Calculations on the (11-20) surface of CrTiHfN3 (P3m1) (4.6 Å film) with hybrid DFT (HSE06) (remark: not the ground state) yield a maximum local spin moment of 3.064 Bohr magnetons.
With DFT (r2SCAN), we obtain for a neutral vacant N site (Va_N) in MgZr2N (R3m) (28-atom cell) a density of states within about 0.4 eV of the Fermi energy of 0.630 states/eV per atom.
With BLYP, we obtain for a (010) film of Ti3V2C5 (about 8 Å thick, with Cr for the outermost Ti) a net magnetization of 0.11 μ_B/atom.
Calculations on IrAu5 (P-1) with DFT (PBEsol) (remark: doubtful) yield a maximum local spin moment of 0.141 Bohr magnetons.
Calculations on a (010) film of BaIr2Sn2 (about 12 Å thick (on the ordered crystal's own axes), with Ge for the outermost Sn) with DFT (r2SCAN) yield an E_vac − EF of 3.71 eV.
With DFT (r2SCAN), we obtain for Ta3Nb3Ga2N2 (Cm) a B0 of 231 GPa.
Calculations on a (101) slab of La3Ta2N6 (about 12 Å thick, with Sb for the outermost Ta) with hybrid DFT (HSE06) yield a calculated VBM–CBM gap of 0.00 eV.
With TASK, we obtain for Pd on the Cd site (Pd_Cd) in cubic cadmium sulfide (F-43m) (1 in 16) a total magnetization of the cell of 2 Bohr magnetons and a maximum local spin moment of 0.984 Bohr magnetons.
Calculations on a (11-20)-oriented CsScS2 surface (R3m) (13.4 Å film) with DFT (LDA) (remark: doubtful: it includes the strain energy of another functional's geometry) yield a surface energy σ of 0.53 J/m².
Calculations on a neutral Si vacancy (site 1 of 4) in Ge5Si2 (Cm) (42-atom cell) with hybrid DFT (HSE06) yield a calculated largest energy gap near the Fermi level of 0.304 eV and a calculated ε(lowest unoccupied) − ε(highest occupied) of 0.000 eV.
Calculations on the (110) surface of MgMo4Ir5 (P4/mmm) (7.8 Å film) with r²SCAN+rVV10 (remark: doubtful) yield a density of states within about 0.2 eV of the Fermi energy of 0.838 states/eV per atom.
Calculations on a (10-11)-oriented RuRh4 surface (R-3m) (4.6 Å film) with hybrid DFT (HSE06) yield a calculated VBM–CBM gap of 0.00 eV.
Calculations on Ag8Ga3 (C2/m) with DFT (r2SCAN) yield a formation enthalpy of 0.02 eV per atom.
With hybrid DFT (HSE06), we obtain for a neutral vacant C site (Va_C) (site 4 of 5) in HfZr3WC5 (R3m) (30-atom cell, from the pure elements) (remark: doubtful: it includes the strain energy of another functional's geometry) a defect formation energy of -0.56 eV.
Calculations on Ta on the Nb site (Ta_Nb) (site 8 of 8) in Nb8As3P5 (Pmm2) (12.5% Ta) with hybrid DFT (HSE06) yield a density of states within about 0.4 eV of the Fermi energy of 0.162 states/eV per atom.
Calculations on the (11-20) surface of Pb2SnS2Te (P-3m1) (6.4 Å film) with SG4 yield a surface energy σ of 0.51 J/m².